HSE06 predicts that the H–Mg complex (H_i–Mg_Al) in aluminium nitride (total magnetization (μB): 0 for q = 0, 1 for q = -1, metastable minimum for q = -1) (remark: one charge is never the lowest (negative U)) has a transition level above valence band (0/-1) of 5.14 eV and a transition level below conduction band (0/-1) of 0.45 eV.
HSE06 on r2SCAN geometries predicts that interstitially incorporated Sn in amorphous Si2N2O (mean over the most stable site of each cell) (remark: not checked against measurements; a learned potential made the glass; the guest binds to a flaw of the glass in some cells) has a transition level above valence band (+2/0) of 1.80 eV.
HSE06 gives the Li–Li complex (Li_Mg–Li_Mg) in magnesium monoxide (ground-state configuration in each charge state) (remark: the pair may not be bound; not checked against measurements) a transition level above valence band (-1/-2) of 1.02 eV, a pressure coefficient of the transition level's height above the valence band (-1/-2) of 10 meV/GPa and a pressure coefficient of the transition level's depth below the conduction band (-1/-2) of 55 meV/GPa.
HSE06 predicts that the O–H complex (O_i–H_i) in 4H-carborundum [P63mc] (total magnetization (μB): 1 for q = 0, 0 for q = -1, metastable minimum for q = 0) (remark: one charge is never the lowest (negative U)) has a transition level above valence band (0/-1) of 0.72 eV and a transition level below conduction band (0/-1) of 2.42 eV.
HISS predicts that a substitutional Rh impurity at the Ga site (Rh_Ga) in gallium monophosphide (total spin moment of 0 μB in the +2 charge state and 1 μB in the +1 charge state) (remark: this method missed its lab check) has a transition level above valence band (+2/+1) of 0.07 eV and a transition level below conduction band (+2/+1) of 2.48 eV.
r2SCAN with HSE06 band edges gives interstitial Mn in BN [F-43m] (remark: a lower state may be missing; less sure for a partly filled d or f shell; an unsure finite-size correction; the host's gap may be too narrow) a transition level above valence band (+2/+1) of 1.08 eV and a transition level below conduction band (+2/+1) of 4.71 eV.
HSEsol predicts that the Li–As complex (Li_Ga–As_N) in gallium mononitride (ground-state configuration in each charge state) (remark: its two charges lie on unlike sites or axes; not checked against measurements) has a transition level above valence band (0/-1) of 1.47 eV, a pressure coefficient of the transition level's height above the valence band (0/-1) of 26 meV/GPa and a pressure coefficient of the transition level's depth below the conduction band (0/-1) of 10 meV/GPa.
r2SCAN gives an extra Ni atom in hydrogenated amorphous carbon (a-C:H) with 36% H (mean over cells' lowest sites) (remark: not checked against measurements; the glass is a bond-switching model) a transition level above valence band (+1/0) of 0.10 eV and a transition level above valence band (0/-1) of 2.40 eV.
HSE06 predicts that the Cr–Al complex (Cr_i–Al_Si) in elemental silicon (total spin moment of 4 μB in the +1 charge state and 5 μB in the 0 charge state) has a transition level above valence band (+1/0) of 0.28 eV and a transition level below conduction band (+1/0) of 0.86 eV.
rev-vdW-DF2 gives a W-site Nb next to a S-site F in an unsupported 2H-WS2 monolayer (remark: such values missed their lab check) a transition level above valence band (0/-1) of 1.93 eV, a transition level below conduction band (0/-1) of -0.07 eV and a transition level relative to the vacuum level (0/-1) of -4.00 eV.
r2SCAN with HSE06 band edges gives a substitutional Pd impurity at the Si site (Pd_Si) in zirconium(IV) silicate [I41/amd] (remark: less sure for a partly filled d or f shell; the host's gap may be too narrow) a transition level above valence band (+1/0) of 1.43 eV, a transition level below conduction band (+1/0) of 5.02 eV, a transition level above valence band (0/-1) of 2.38 eV, a transition level below conduction band (0/-1) of 4.07 eV, a transition level above valence band (-1/-2) of 3.65 eV and a transition level below conduction band (-1/-2) of 2.79 eV.
HSE06 gives Si on B's site next to Si on B's site in cubic BAs [F-43m] (in its lowest form at each charge) (remark: the pair may not be bound; not checked against measurements) a transition level above valence band (+1/0) of 1.46 eV, a pressure coefficient of the transition level's height above the valence band (+1/0) of -7 meV/GPa and a pressure coefficient of the transition level's depth below the conduction band (+1/0) of 0 meV/GPa.